At the r2SCAN level, LaInSnGe (space group Pmmm) shows a reflectance (450 nm) of 64 %, a reflectance (550 nm) of 67 %, a reflectance (633 nm) of 71 % and a reflectance (650 nm) of 72 %.
According to r2SCAN, La8RhCu2 (space group C2/m) has a reflectance (450 nm) of 56 %, a reflectance (550 nm) of 64 %, a reflectance (633 nm) of 65 % and a reflectance (650 nm) of 65 %.
According to r2SCAN, SrYPd10 (space group Pmmm) has a reflectance (450 nm) of 54 %, a reflectance (550 nm) of 61 %, a reflectance (633 nm) of 63 % and a reflectance (650 nm) of 63 %.
At the r2SCAN level, Li2Mg2PdAuGa2 (space group P-4m2) shows a reflectance (450 nm) of 25 %, a reflectance (550 nm) of 71 %, a reflectance (633 nm) of 86 % and a reflectance (650 nm) of 87 %.